First-principles data

Compound & Case & Method & Remark & Result \\
\hline
β-ZrF4(-111) surface & ligand transfer F* + CCl4 → Cl* + CFCl3, which hands Cl to a top Zr atom (originally bonded to 6 F), 1.80 nm² surface cell & r²SCAN+rVV10 & - & zero-point energy contribution to the adsorption energy prior to reaction 0.02 eV; ZPE(separated products) − ZPE(separated reactants) 0.02 eV \\
cubic diamond (carbon) & substitutional Mn dopant, total magnetization (μB): 2 for q = +1, 1 for q = 0 & DFT-r2SCAN & such energies were too low in their lab check & vertical PL energy, conduction band electron captured by the defect at q = +1 3.26 eV; E_opt (vertical), electron photoionization to the conduction band from charge 0 3.38 eV; photon energy of vertical emission on hole capture at charge 0, if radiative 0.98 eV; vertical photoionisation energy for hole release from charge state +1 1.09 eV \\
bare θ-TaN(0001), ending in Ta & Cl atom (bonded to 3 Ta of the surface) of reacted SiMe3Cl (split into C2H6Si (on Ta), CH3 (on Ta) and Cl (on Ta)), adsorbed at an areal density of 1.12/nm² & RPBE ΔSCF on r²SCAN+rVV10 geometries & not checked against measurements; the surface is metastable, as it has a lower form; other products may be lower & core-level Cl 2p3/2 binding-energy shift (relative to Cl bonded to Si in gaseous SiMe3Cl, after adding the adsorbate-free surface's work function) -0.55 eV \\
CH4 adsorbed on the clean β-Si3N4(10-10) surface & undissociated, 0.76 molecules/nm² & r²SCAN+rVV10 & - & closest-contact distance between adsorbate H and surface Si atoms not bonded to each other 2.25 angstrom; largest-magnitude change in C-H bond length on adsorption (signed) 0.015 angstrom \\
amorphous ternary oxide containing indium and gallium in a mole ratio of 1 to 5 & O atom (bonded to 3 Ga; 2.75 Å from the defect) at an O vacancy holding one H (charge +1; as H on metal; the missing O was bonded to 1 In and 2 Ga; nearest metals Ga at 2.0 Å, In at 2.1 Å, Ga at 3.0 Å, Ga at 3.1 Å and Ga at 3.6 Å) & DFT-r2SCAN & not checked against measurements; a learned potential made the glass; without the cell's charged background, about 0.2 eV higher per unit of positive charge; with the core hole its sign may differ & initial-state O 1s core-level shift (CLS) from the mean O binding energy in the defect-free film 0.04 eV; O 1s BE shift (initial state only, same atom, defective minus pristine) 0.04 eV \\
amorphous ternary oxide containing gallium and zinc in a mole ratio of 1 to 1 & O atom (bonded to 2 Ga and 1 Zn; 3.12 Å from the defect) at an O vacancy holding one H (charge +1; as H on metal; the missing O was bonded to 2 Ga and 1 Zn; nearest metals Ga at 1.8 Å, Zn at 2.0 Å, Ga at 3.1 Å, Ga at 3.5 Å and Zn at 3.6 Å) & HSE06 on r²SCAN geometries & such values missed their lab check; a learned potential made the glass & ¹⁷O C_Q 6.69 MHz \\
corundum (alumina) & substitutional Cd on the Al site, charge +1, spin 1, about C3 symmetry, nucleus: Al with 6 O at 1.82 to 1.96 Å, 1.9 Å from the atom with the most spin, mean of 3 alike & DD-PBE0 on HSE06 geometries & the isotropic part lacks core polarization & isotropic hyperfine parameter a for ²⁷Al -6.53 MHz; ²⁷Al anisotropic hyperfine constant b (A∥ = a + 2b) -0.25 MHz \\
the third transition state in the aqueous cleavage of the Si-N bond of SiF3-NHSiH3 (a cluster model of silicon nitride) by OH⁻ & 2 further explicit waters, etchant at 1 mol/L, associative path; at this point: Si-N breaks and H transfer & ωB97M-V/SMD//B3LYP-D4 & - & Wiberg bond index of the Si–N bond to the leaving group 0.40; charge of the central Si in Knizia's intrinsic atomic orbital scheme 1.98 e; partial charge on the leaving nitrogen from intrinsic atomic orbital analysis -0.96 e \\